Q: What does HSE06@PBE give for Cd3F8Sr (No. 221) (6 GPa)?
A: The theoretical band-gap energy is 5.77 eV.

Q: What does rev-vdW-DF2 give for NbS4Sc (No. 10) (biaxial ε_∥ = +1.5%, (100) plane)?
A: The N(E) within ~0.2 eV of E_F is 0.127 states/eV per atom, the strain energy is 4.181 meV/atom and the mean in-plane stress (negative in compression) is 2.190 GPa.